First-principles data

rutile SnO2 [P42/mnm], C on O's site; HSE06 hybrid DFT (remark: C_O(+6) may not be converged; the host may rearrange around C_O(+6)); M_tot (q = +6) 0 μ_B
cubic diamond (C), native C interstitial next to a native C interstitial; HSE06 hybrid DFT; M_tot (q = +1) 1 μ_B; M_tot (q = 0) 0 μ_B; M_tot (q = -1) 1 μ_B
monoclinic HfO₂ [P2₁/c, monoclinic], Si on the Hf site next to Al on the Hf site; HSE06 hybrid DFT (remark: some electrons of Al_Hf–Si_Hf(-3) may be the host's own); M_tot (q = -3) 0 μ_B
2H-AlN, interstitial H next to Li on the Al site; HSE06 hybrid DFT (remark: another spin is within 0.1 eV); M_tot (q = +1) 2 μ_B
diamond cubic Si [Fd-3m], In on Si's site next to In on Si's site; HSE06 hybrid DFT; M_tot (q = 0) 0 μ_B; M_tot (q = -1) 1 μ_B
wurtzite GaN [P6₃mc, hexagonal], N-site vacancy next to C on the Ga site; HSE06 hybrid DFT (remark: C_Ga–v_N can rearrange into a lower defect); M_tot (q = +4) 0 μ_B; M_tot (q = +2) 0 μ_B; M_tot (q = +1) 1 μ_B; M_tot (q = 0) 0 μ_B
monoclinic Ga₂O₃, N on the O site next to Ca on the Ga site; HSE06 hybrid DFT; M_tot (q = +3) 1 μ_B; M_tot (q = -1) 1 μ_B; M_tot (q = -2) 0 μ_B
alpha-Al2O3 [R-3c], La on Al's site next to a vacancy of Al; HSE06 hybrid DFT (remark: La_Al–v_Al(-3) may not be converged; La_Al–v_Al can rearrange into a lower defect); M_tot (q = -3) 0 μ_B
4H-SiC, interstitial F next to As on the Si site; HSE06 hybrid DFT; M_tot (q = +2) 0 μ_B; M_tot (q = 0) 0 μ_B
HfZrO4 [Pc], F on O's site next to Ta on Hf's site, an ordered alloy; HSE06 hybrid DFT (remark: F_O–Ta_Hf(-6) may not be converged; some electrons of F_O–Ta_Hf(-6) may be the host's own); M_tot (q = -6) 0 μ_B
h-BN [P63/mmc], Be on B's site next to a vacancy of B; HSE06 hybrid DFT (remark: Be_B–v_B(-3) may not be converged; Be_B–v_B can rearrange into a lower defect); M_tot (q = -3) 1 μ_B
hexagonal La₂O₃ [P-3m1, trigonal], Y on the La site next to Ge on the La site; HSE06 hybrid DFT; M_tot (q = +1) 0 μ_B
wurtzite BeO, F on the O site next to B on the Be site; HSE06 hybrid DFT (remark: B_Be–F_O(-3) can rearrange into a lower defect; B_Be–F_O can rearrange into a lower defect); M_tot (q = -3) 1 μ_B
InGaZnO₄ [P2/m, monoclinic], Ga-site vacancy next to Al on the Ga site, an ordered alloy; HSE06 hybrid DFT (remark: the host may rearrange around Al_Ga–v_Ga(0); Al_Ga–v_Ga can rearrange into a lower defect); M_tot (q = 0) 1 μ_B
zinc-blende CdTe [F-43m], Ag on Cd's site next to P on Te's site; HSE06 hybrid DFT (remark: the host may rearrange around Ag_Cd–P_Te(0)); M_tot (q = 0) 0 μ_B
alpha-quartz GeO₂ [P3₁21, trigonal], P on the Ge site next to Hf on the Ge site; HSE06 hybrid DFT; M_tot (q = +1) 0 μ_B
tungstenite (WS₂) [P6₃/mmc, hexagonal], interstitial H next to interstitial H; HSE06 hybrid DFT; M_tot (q = 0) 0 μ_B
zinc-blende InP [F-43m, cubic], Sn on the In site; HSE06 hybrid DFT; M_tot (q = +1) 0 μ_B
monoclinic ZrO₂ [P2₁/c, monoclinic], Ti on the Zr site next to C on the O site; HSE06 hybrid DFT (remark: the host may rearrange around C_O–Ti_Zr(+6); C_O–Ti_Zr(+6) may not be converged); M_tot (q = +6) 0 μ_B
bixbyite Y₂O₃, Si on the Y site next to N on the O site; HSE06 hybrid DFT (remark: N_O–Si_Y(+5) has rearranged away from the named sites; N_O–Si_Y(+5) may not be converged); M_tot (q = +5) 1 μ_B
zinc-blende Si₀.₅Ge₀.₅ [F-43m, cubic], C on the Si site, an ordered alloy; HSE06 hybrid DFT (remark: C_Si(0) can rearrange into a lower defect); M_tot (q = 0) 0 μ_B
zinc-blende GaAs, Te on the As site next to B on the Ga site; HSE06 hybrid DFT; M_tot (q = +1) 0 μ_B
alpha-quartz SiO₂ [P3₂21, trigonal], Hf on the Si site next to Hf on the Si site; HSE06 hybrid DFT; M_tot (q = +1) 1 μ_B; M_tot (q = 0) 0 μ_B; M_tot (q = -1) 1 μ_B
B4 ZnO, Mg on the Zn site next to Ag on the Zn site; HSE06 hybrid DFT; M_tot (q = +1) 2 μ_B; M_tot (q = 0) 1 μ_B; M_tot (q = -1) 0 μ_B